- La2Pd4Pt3AuAg2 [Pm, no. 6]: PET-MAD-S 1.6 (machine-learned potential) transverse wave speed cT in a polycrystalline solid 1.780 km/s, Debye temperature from elastic wave velocities 223.9 K
- Li2BaSe2 [I4/mmm, no. 139]: DFT (PBEsol) elastic constant C13 24.66 GPa, elastic constant C33 70.82 GPa, elastic constant C44 21.69 GPa, Hill-averaged Poisson ratio 0.248, vL (polycrystal) 4.021 km/s, transverse wave speed cT in a polycrystalline solid 2.327 km/s